Computed values

* MgZr3C2 (space group No. 194): anisotropic Eliashberg theory in r2SCAN anisotropic Eliashberg Tc (r2SCAN, with any spin-orbit correction) 0.0 K
* PbCr2SeO8 (space group Cmmm), temperature: 300, mass of: Se, mass: 127.6: Boltzmann equation in r2SCAN+U, with Se's mass set to 127.6 average frequency-normalised phonon broadening at 300 K from Boltzmann transport in r2SCAN+U with a modified mass for one element 1.20 %, κC/(κP + κC) at T = 300 K (phonon BTE, r2SCAN+U, mass substitution on one element) 2.00 %, τ_4ph⁻¹/τ_tot⁻¹ of heat-carrying modes (300 K, BTE, r²SCAN+U, modified mass for one element) 8.0 %, phonon MFP at 50% κL accumulation at 300 K from the r2SCAN+U BTE with the atomic mass of one element modified 42.7 nm